First-principles data

HSE06 gives SnZnCuAgSe$_4$ in C2 (C2 ordering) a relative energy vs. I-4 ordering of -4.213 meV per atom. PBEsol predicts that SnLi$_2$GeSe$_4$ in Cm has a ΔE$_f$ of -0.68 eV per atom. r²SCAN+D3(BJ) gives Al$_2$AuAgO$_4$ in C2 (remark: doubtful) a hole conductivity effective mass (directional harmonic mean) of 1.877 m_0. PET-OMAD-S (machine-learned potential) predicts that Nb2Pt3 in I4/mmm (remark: without LO-TO splitting) has a highest optical phonon frequency at Γ of 234 cm^-1. LDA gives CoB$_2$O$_4$ in C2/c (up-up-down-down antiferromagnetic order) a maximum local spin moment of 2.478 μB and a relative energy vs. the run started with all spins parallel of 182.0 meV per Co atom. r²SCAN gives BaB2O4 in R3c (-2% uniaxial strain along [0001]) a mean transverse normal strain of 0.283 %. r²SCAN gives MgHg4SeTe4 in Imm2 a mass per unit volume of 6.989 g/cm3, a ⟨d$_{NN}$⟩ of 2.758 Å, a cell parameter a of 4.578 Å, a b lattice parameter of 22.84 Å, a lattice parameter c of 6.436 Å and a mean Mg-site bond distance (CN = 4) of 2.719 Å. PET-OMat-S (machine-learned potential) predicts that Sc$_4$As$_3$N in Pm-3m has a mean atomic volume of 18.6 Å^3/atom. r²SCAN predicts that Mo$_3$W$_2$Ta$_3$ in Pmmm has an average DOS within approximately ±0.2 eV of the Fermi level of 0.487 states/eV per atom. PET-OMat-S (machine-learned potential) gives NbNi2 in I4/mmm an elastic stiffness constant C$_{44}$ of 77.42 GPa and a Poisson's ratio (Hill) of 0.354. PET-OMat-S (machine-learned potential) gives SnCoMg$_2$ in P6$_3$/mmc (ε$_{biax}$ = -0.5% in the (0001) plane) a mean atomic volume of 18.3 Å^3/atom. LDA (VWN) predicts that CuCo$_2$W in I4/mmm has an average DOS within approximately ±0.2 eV of the Fermi level of 0.552 states/eV per atom and a ⟨v$_F$⟩ of 3.891 10⁵ m/s. HSE06+BSE predicts that K2NiF4-type Ca$_2$GeO$_4$ (under uniaxial strain of +1.5% in the [110] direction) has a refractive index at λ = 589 nm from the Bethe–Salpeter equation of 1.953. SevenNet-l3i5 (machine-learned potential) predicts that InCoTiHf in P4mm (under uniaxial strain of -2% in the [110] direction) has a mean atomic volume of 17.6 Å^3/atom. MACE-MPA-0 (machine-learned potential) gives CuRhFe in P4/nmm (remark: without LO-TO splitting) a highest optical phonon frequency at Γ of 214 cm^-1. PBEsol gives Sc2InP in R-3m a ΔE$_f$ of -0.97 eV per atom. LDA predicts that AlAgBaF$_6$ in P312 has a theoretical electronic band gap of 2.79 eV. rev-vdW-DF2 predicts that Sr$_3$GeH$_2$ in Cmcm (remark: doubtful: it includes the strain energy of another functional's geometry) has a ΔE$_f$ of -0.56 eV per atom. MACE-MPA-0 (machine-learned potential) gives PbTi2GeO6 in Fm-3m (at 8 GPa) a mean atomic volume of 11.7 Å^3/atom. SCAN gives TaRu in P4/mmm (+1.5% uniaxial strain along [001]) a reflectivity R(λ = 589 nm) of 51.80 %, a real refractive index (589 nm) of 4.090, an extinction coefficient κ (λ = 589 nm) of 2.835, a real refractive index (193 nm) of 1.822 and an extinction coefficient κ (λ = 193 nm) of 3.247. SevenNet-0+D3(BJ) (machine-learned potential) gives ZrK$_2$Cs$_2$Se$_4$ in C222 (remark: without LO-TO splitting) a highest optical phonon frequency at Γ of 252 cm^-1. MEAM (force field) predicts that Ni$_4$Co$_3$ in I4/mmm (pressure: 4 GPa) has a mean atomic volume of 10.8 Å^3/atom. mTASK gives SnIrZrLi in F-43m a hole conductivity effective mass (directional harmonic mean) of 0.594 m_0. revTPSS gives Ag$_3$P$_{11}$ in Cm an electron effective mass m* of 0.48 m_0. HISS gives MoCuO$_4$ in C2/c a net magnetization of 0.17 μB/atom. r²SCAN gives Ti2PtAl3 in P63/mmc (+3% biaxial strain in the (0001) plane, other dimensions held) (remark: doubtful) a net magnetization of 0.48 μB/atom. HSE06 predicts that YTeSe$_2$O in P4/nmm (remark: doubtful: it includes the strain energy of another functional's geometry) has a ΔE$_f$ of -1.62 eV per atom. r²SCAN gives NiCs$_2$F$_5$ in P4/mmm a θ$_D$^el of 229.5 K. SevenNet-l3i5 (machine-learned potential) gives LaIr2Zn2 in I4/mmm a mean atomic volume of 19.1 Å^3/atom. r²SCAN predicts that ThRhAs in F-43m has a mean atomic volume of 22.8 Å^3/atom. PBEsol gives AlPtPdHf in F-43m an average DOS within approximately ±0.2 eV of the Fermi level of 0.536 states/eV per atom and a ⟨v$_F$⟩ of 5.081 10⁵ m/s. LDA gives Ag$_3$Rb$_3$As$_2$ in R-3m a theoretical smallest direct gap of 1.320 eV.